Simulation summary

crystal	system	method	remark	initial-state contribution to the O 1s binding energy shift from the average over O atoms in the defect-free film [eV]	initial-state ΔBE(O 1s) vs. the same atom without the defect [eV]
amorphous indium-gallium oxide (1:1 In:Ga)	O atom (bonded to 3 In; 2.53 Å from the defect) at an O vacancy holding two H (charge 0; as two H on metals; the missing O was bonded to 3 Ga; nearest metals Ga at 1.6 Å, Ga at 2.1 Å, Ga at 2.4 Å, In at 3.3 Å and Ga at 3.4 Å)	r²SCAN	not checked against measurements; a learned potential made the glass; includes a lasting rearrangement of the glass; with the core hole its sign may differ	-0.75	-0.47
amorphous In-Ga-Zn-O (In:Ga:Zn = 2:1:2)	O atom (bonded to 1 In, 1 Ga and 2 Zn; 3.53 Å from the defect) at interstitial H (charge +1; as a hydroxyl; nearest metals Zn at 2.4 Å, Zn at 2.4 Å, In at 2.5 Å, In at 2.6 Å and Ga at 2.7 Å)	r²SCAN	not checked against measurements; a learned potential made the glass; without the cell's charged background, about 0.2 eV higher per unit of positive charge; with the core hole its sign may differ	0.43	0.13
amorphous Ga-Zn oxide (Ga:Zn = 2:1)	O atom (bonded to 1 Ga and 2 Zn; 3.78 Å from the defect) at an O vacancy (charge 0; the missing O was bonded to 2 Ga and 1 Zn; nearest metals Ga at 1.5 Å, Ga at 1.6 Å, Zn at 3.3 Å, Ga at 3.3 Å and Ga at 3.5 Å)	r²SCAN	not checked against measurements; a learned potential made the glass; with the core hole its sign may differ	-0.33	-0.09
a-InGaZnO₄ model prepared by cooling at 3 K/ps	O atom (bonded to 1 In, 1 Ga and 1 Zn; 3.83 Å from the defect) at an O vacancy with one H 3.7 Å away (charge -1; as H on metal; the missing O was bonded to 1 In, 1 Ga and 2 Zn; the metals nearest to the vacant site are Ga at 1.2 Å, Ga at 1.7 Å, Ga at 2.8 Å, Zn at 3.0 Å and In at 3.3 Å)	r²SCAN	not checked against measurements; a learned potential made the glass; it may ionize in a larger cell; metals trap two of the electrons, and in HSE06 such forms are almost never as stable as charge +1; without the cell's charged background, about 0.2 eV higher per unit of positive charge; with the core hole its sign may differ	-0.26	0.10
amorphous In-Ga-Zn oxide (In:Ga:Zn = 2:3:1)	O atom (bonded to 3 Ga; 3.57 Å from the defect) at an O vacancy holding one H (charge +1; as H on metal; the missing O was bonded to 2 In and 2 Ga; nearest metals Ga at 1.9 Å, Ga at 2.4 Å, In at 2.4 Å, In at 2.8 Å and In at 3.4 Å)	r²SCAN	not checked against measurements; a learned potential made the glass; without the cell's charged background, about 0.2 eV higher per unit of positive charge; with the core hole its sign may differ	0.84	0.18
amorphous indium-gallium oxide (1:5 In:Ga)	O atom (bonded to 1 In and 2 Ga; 3.13 Å from the defect) at interstitial H (charge +1; as a hydroxyl; nearest metals Ga at 2.5 Å, In at 2.6 Å, Ga at 2.6 Å, In at 2.6 Å and Ga at 2.7 Å)	r²SCAN	not checked against measurements; a learned potential made the glass; without the cell's charged background, about 0.2 eV higher per unit of positive charge; with the core hole its sign may differ	0.30	0.03
amorphous In-Ga-Zn-O (In:Ga:Zn = 5:1:6)	O atom (bonded to 2 In and 3 Zn; 3.85 Å from the defect) at interstitial H (charge +1; as a hydroxyl; nearest metals Ga at 2.6 Å, In at 2.7 Å, In at 2.8 Å, In at 2.9 Å and Zn at 3.3 Å)	r²SCAN	not checked against measurements; a learned potential made the glass; without the cell's charged background, about 0.2 eV higher per unit of positive charge; with the core hole its sign may differ	0.11	0.04
amorphous In-Ga-Zn-O (In:Ga:Zn = 1:3:6)	O atom (bonded to 2 Ga and 1 Zn; 2.72 Å from the defect) at an O vacancy holding one H (charge -1; as H on metal; the missing O was bonded to 2 Ga and 1 Zn; nearest metals Ga at 1.7 Å, Zn at 1.9 Å, Ga at 2.5 Å, Zn at 3.2 Å and Ga at 3.3 Å)	r²SCAN	not checked against measurements; a learned potential made the glass; it may ionize in a larger cell; metals trap two of the electrons, and in HSE06 such forms are almost never as stable as charge +1; without the cell's charged background, about 0.2 eV higher per unit of positive charge; with the core hole its sign may differ	0.30	-0.08